Calculated properties

Q: What does r2SCAN give for Rb2Li2ZrO4 [C2/m]?
A: The electron DOS effective mass is 1.5 m_e, the N_C (300 K) is 4.6e+19 cm^-3, the energy distance from the lowest conduction band to the next is 0.95 eV, the effective hole mass is 3.0 m_e, the m_h* (DOS) is 3.1 m_e and the 300 K effective density of valence-band states N_V is 1.4e+20 cm^-3.

Q: What does r2SCAN give for monoclinic SnNa5As3 [P21/c, #14]?
A: The electron DOS effective mass is 0.13 m_e, the N_C (300 K) is 1.2e+18 cm^-3, the energy distance from the lowest conduction band to the next is 0.55 eV, the effective hole mass is 0.88 m_e, the m_h* (DOS) is 1.4 m_e and the 300 K effective density of valence-band states N_V is 4.1e+19 cm^-3.

Task: estimate the r²SCAN+rVV10 result for Na3Sr2NpS6 [C2/m].
Answer: electron DOS effective mass 7.7 m_e, N_C (300 K) 5.4e+20 cm^-3, splitting between the lowest CB and the next like-spin CB 0.00 eV, effective hole mass 7.9 m_e, m_h* (DOS) 6.2 m_e and 300 K effective density of valence-band states N_V 3.9e+20 cm^-3

Task: estimate the r²SCAN+rVV10 result for monoclinic Ba2HOAt [C2/m, #12].
Answer: electron DOS effective mass 1.8 m_e, N_C (300 K) 5.8e+19 cm^-3, energy distance from the lowest conduction band to the next 0.31 eV, effective hole mass 3.0 m_e, m_h* (DOS) 5.1 m_e and 300 K effective density of valence-band states N_V 2.9e+20 cm^-3

Q: What does r²SCAN+rVV10 give for C16H20N8O8Zn [P-1]?
A: The electron DOS effective mass is 6.2 m_e, the N_C (300 K) is 3.8e+20 cm^-3, the energy distance from the lowest conduction band to the next is 0.01 eV, the effective hole mass is 3.5 m_e, the m_h* (DOS) is 4.0 m_e and the 300 K effective density of valence-band states N_V is 2e+20 cm^-3.

Q: What does r2SCAN give for MgZrPt2Sb2 [I-42d]?
A: The electron DOS effective mass is 0.15 m_e, the N_C (300 K) is 1.4e+18 cm^-3, the energy distance from the lowest conduction band to the next is 0.40 eV, the effective hole mass is 0.30 m_e, the m_h* (DOS) is 0.32 m_e and the 300 K effective density of valence-band states N_V is 4.6e+18 cm^-3.

Task: estimate the r²SCAN+rVV10 result for Tl3SmAc2Se6 [C2/m].
Answer: electron DOS effective mass 2.0 m_e, N_C (300 K) 7.1e+19 cm^-3, energy distance from the lowest conduction band to the next 0.09 eV, effective hole mass 0.34 m_e, m_h* (DOS) 0.34 m_e and 300 K effective density of valence-band states N_V 4.9e+18 cm^-3

Task: estimate the r²SCAN+rVV10 result for tetragonal Ba8P5I [I-4, #82].
Answer: electron DOS effective mass 0.68 m_e, N_C (300 K) 1.4e+19 cm^-3, energy distance from the lowest conduction band to the next 0.03 eV, effective hole mass 1.1 m_e, m_h* (DOS) 1.1 m_e and 300 K effective density of valence-band states N_V 2.9e+19 cm^-3

Task: estimate the r²SCAN+rVV10 result for monoclinic PuCu2Ba2Se5 [C2/m, #12].
Answer: electron DOS effective mass 14 m_e, N_C (300 K) 1.3e+21 cm^-3, splitting between the lowest CB and the next like-spin CB 0.00 eV, effective hole mass 1.1 m_e, m_h* (DOS) 1.5 m_e and 300 K effective density of valence-band states N_V 4.7e+19 cm^-3

Task: estimate the r²SCAN+rVV10 result for triclinic PuIn2CsBr6 [P1, #1].
Answer: electron DOS effective mass 19 m_e, N_C (300 K) 2e+21 cm^-3, splitting between the lowest CB and the next like-spin CB 0.03 eV, separation between the spin-up and spin-down conduction band minima 1.61 eV, m_h* (DOS) 18 m_e and 300 K effective density of valence-band states N_V 1.9e+21 cm^-3

Task: estimate the r²SCAN+rVV10 result for triclinic C15H15FN2O3 [P-1, #2].
Answer: electron DOS effective mass 6.8 m_e, N_C (300 K) 4.4e+20 cm^-3, energy distance from the lowest conduction band to the next 0.13 eV, effective hole mass 8.6 m_e, m_h* (DOS) 7.3 m_e and 300 K effective density of valence-band states N_V 5e+20 cm^-3

Task: estimate the r2SCAN result for orthorhombic Li4CaB2O6 [Pnnm, #58].
Answer: electron DOS effective mass 0.65 m_e, N_C (300 K) 1.3e+19 cm^-3, energy distance from the lowest conduction band to the next 0.74 eV, effective hole mass 14 m_e, m_h* (DOS) 20 m_e and 300 K effective density of valence-band states N_V 2.3e+21 cm^-3

Q: What does r²SCAN+rVV10 give for rhombohedral PbRb6Br8 [R-3, #148]?
A: The electron DOS effective mass is 5.9 m_e, the N_C (300 K) is 3.6e+20 cm^-3, the energy distance from the lowest conduction band to the next is 0.06 eV, the effective hole mass is 15 m_e, the m_h* (DOS) is 9.8 m_e and the 300 K effective density of valence-band states N_V is 7.7e+20 cm^-3.

Task: estimate the r2SCAN result for monoclinic Rh2PdNa2Se6 [C2/m, #12].
Answer: electron DOS effective mass 1.2 m_e, N_C (300 K) 3.4e+19 cm^-3, energy distance from the lowest conduction band to the next 0.31 eV, effective hole mass 1.3 m_e, m_h* (DOS) 1.9 m_e and 300 K effective density of valence-band states N_V 6.4e+19 cm^-3

Q: What does r2SCAN give for monoclinic RbCOF3 [P21/c, #14]?
A: The electron DOS effective mass is 0.57 m_e, the N_C (300 K) is 1.1e+19 cm^-3, the energy distance from the lowest conduction band to the next is 1.69 eV, the m_h* (DOS) is 47 m_e, the 300 K effective density of valence-band states N_V is 8.1e+21 cm^-3 and the energy spacing of the two uppermost valence bands is 0.00 eV.

Task: estimate the r²SCAN+rVV10 result for monoclinic Ta2K3AsSe11 [Cc, #9].
Answer: electron DOS effective mass 2.6 m_e, N_C (300 K) 1.1e+20 cm^-3, energy distance from the lowest conduction band to the next 0.00 eV, effective hole mass 7.9 m_e, m_h* (DOS) 11 m_e and 300 K effective density of valence-band states N_V 9.3e+20 cm^-3

Task: estimate the r2SCAN result for orthorhombic Nb2CaO6 [Pbam, #55].
Answer: electron DOS effective mass 1.0 m_e, N_C (300 K) 2.6e+19 cm^-3, energy distance from the lowest conduction band to the next 0.16 eV, effective hole mass 2.6 m_e, m_h* (DOS) 4.0 m_e and 300 K effective density of valence-band states N_V 2e+20 cm^-3

Q: What does r2SCAN give for tetragonal BeCa2N2 [I4/mmm, #139]?
A: The electron DOS effective mass is 0.36 m_e, the N_C (300 K) is 5.4e+18 cm^-3, the energy distance from the lowest conduction band to the next is 1.50 eV, the effective hole mass is 1.1 m_e, the m_h* (DOS) is 2.9 m_e and the 300 K effective density of valence-band states N_V is 1.2e+20 cm^-3.

Q: What does r²SCAN+rVV10 give for rhombohedral Ag3Cs3As2 [R-3m, #166]?
A: The electron DOS effective mass is 0.44 m_e, the N_C (300 K) is 7.3e+18 cm^-3, the energy distance from the lowest conduction band to the next is 0.23 eV, the effective hole mass is 1.3 m_e, the m_h* (DOS) is 4.2 m_e and the 300 K effective density of valence-band states N_V is 2.2e+20 cm^-3.

Task: estimate the r²SCAN+rVV10 result for trigonal VBi4Te7 [P-3m1, #164].
Answer: electron DOS effective mass 0.44 m_e, N_C (300 K) 7.3e+18 cm^-3, splitting between the lowest CB and the next like-spin CB 0.11 eV, separation between the spin-up and spin-down conduction band minima 0.01 eV, effective hole mass 1.8 m_e and m_h* (DOS) 3.2 m_e

Q: What does r2SCAN give for orthorhombic AgCaF3 [Cmmm, #65]?
A: The electron DOS effective mass is 0.67 m_e, the N_C (300 K) is 1.4e+19 cm^-3, the energy distance from the lowest conduction band to the next is 1.97 eV, the effective hole mass is 7.7 m_e, the m_h* (DOS) is 7.1 m_e and the 300 K effective density of valence-band states N_V is 4.8e+20 cm^-3.

Task: estimate the r2SCAN result for monoclinic Ca2SrF7 [C2/m, #12].
Answer: electron DOS effective mass 23 m_e, N_C (300 K) 2.7e+21 cm^-3, effective hole mass 8.8 m_e, m_h* (DOS) 8.1 m_e, 300 K effective density of valence-band states N_V 5.7e+20 cm^-3 and separation of the two highest valence bands in the VBM spin channel 0.06 eV

Q: What does r²SCAN+rVV10 give for triclinic C15H9BrN2O3S [P-1, #2]?
A: The electron DOS effective mass is 6.4 m_e, the N_C (300 K) is 4.1e+20 cm^-3, the energy distance from the lowest conduction band to the next is 0.05 eV, the effective hole mass is 7.1 m_e, the m_h* (DOS) is 6.3 m_e and the 300 K effective density of valence-band states N_V is 3.9e+20 cm^-3.

Q: What does r2SCAN give for cubic Fr2B12H12 [Fm-3, #202]?
A: The electron DOS effective mass is 0.54 m_e, the N_C (300 K) is 9.8e+18 cm^-3, the energy distance from the lowest conduction band to the next is 1.51 eV, the m_h* (DOS) is 45 m_e, the 300 K effective density of valence-band states N_V is 7.6e+21 cm^-3 and the energy spacing of the two uppermost valence bands is 0.00 eV.